First-principles data

| Compound | Symmetry | Case | Method | Remark | Result |
|---|---|---|---|---|---|
| Gd-substituted Al<sub>0.67</sub>Sc<sub>0.33</sub>N in the rocksalt structure (Gd cation-site fraction 8.33%) | - | fully relaxed, single Al<sub>28</sub>Sc<sub>16</sub>Gd<sub>4</sub>N<sub>48</sub> SQS | DFT (LDA) | the same calculation in r2SCAN+rVV10 missed its lab check | total energy relative to the wurtzite structure 68.1 meV per formula unit |
| Si-terminated PtSi(011) surface with one Si atom at 1.9 Å depth replaced by C | - | carbon atom shifts off its nominal site on relaxing, crystal axes b < a < c | RPBE on rescaled rev-vdW-DF2 geometries | the same calculation in rev-vdW-DF2 missed its lab check on pure metals | E<sub>sub</sub> (C from CH<sub>4</sub>(g) − 2 H<sub>2</sub>(g), Si to Si(s)) 4.79 eV; seg. energy (ref. like site at depth 5.1 Å, negative favors this site) -0.23 eV |
| bare MgO(100) surface | - | reaction Mg(acac)* + Hacac(g) → Mg(acac)2* + H* (on O) at a top Mg atom (originally bonded to 5 O), simulation cell with a 1.41 nm² cross-section parallel to the surface | ωB97M-V//r2SCAN+rVV10 | not checked against measurements; a state may be metastable; crowded by its periodic images | ligand-uptake reaction energy -1.34 eV |
| vacancy-compensated HfO<sub>2</sub>:Al (space group Pca21, 6.25 at.% Al on a cation basis, 1.56% of O sites empty, dopants filling neighboring cation planes ⊥ c in turn) | - | Hf<sub>30</sub>Al<sub>2</sub>O<sub>63</sub> supercell, zero stress | r2SCAN+rVV10 | - | effective coordination number of aluminum 4.7; average bond length of Al 1.881 angstrom; effective coordination number of hafnium 6.7; average bond length of Hf 2.126 angstrom; effective coordination number of oxygen 3.3; average bond length of O 2.106 angstrom |
| α-quartz silicon dioxide | P3<sub>2</sub>21 | P-C pair (P<sub>Si</sub>–C<sub>O</sub>), charge 0, spin 1/2, about C1 symmetry, nucleus: O with 2 Si at 1.60 to 1.63 Å, 2.85 Å from the atom with the most spin | hybrid DFT (HSE06) | - | ¹⁷O A-tensor eigenvalue of smallest magnitude 0.21 MHz; ¹⁷O principal hyperfine coupling constant (middle by magnitude) 0.57 MHz; principal component of A(¹⁷O) with the largest absolute value -4.17 MHz; core spin-polarisation contribution to A<sub>iso</sub>(¹⁷O) 1.07 MHz |
| an O vacancy with added N near the interface of amorphous Al2O3 on amorphous InGaZnO4 | - | 0.6 Å into the amorphous Al2O3 from interface 1 | hybrid DFT (HSE06) | one site in one model; a lower structure may be missing; a lower electronic state wasn't relaxed; includes a wider rearrangement of the stack; not checked against measurements | reaction energy of passivation with N<sub>2</sub> as the atomic reservoir, E<sub>F</sub> at midgap of amorphous InGaZnO<sub>4</sub> (negative if exothermic) 3.62 eV; passivation energy relative to NH<sub>3</sub> less 3/2 H<sub>2</sub>, E<sub>F</sub> at midgap of amorphous InGaZnO<sub>4</sub> (negative if exothermic) 4.73 eV |
| dissociative attachment process e + FeCl<sub>3</sub> → Cl⁻ + FeCl<sub>2</sub> in the gas phase | - | - | r2SCAN-D4//ωB97X-D3(BJ) | not checked against measurements | 0 K thermochemical limit for the reaction -0.64 eV |
| tantalum metal | Im-3m | step along [1-10] on the (110) surface, single-layer height, without reconstruction | r2SCAN+rVV10 on rescaled PBEsol geometries | this method missed its lab check; run without spin, though a magnetic state lies lower | step line energy normalised by that of a step running along [001] 1.48; isolated-step energy per unit length (extrapolated from terrace widths of 4.9 to 14.8 Å) 204.0 meV/Å |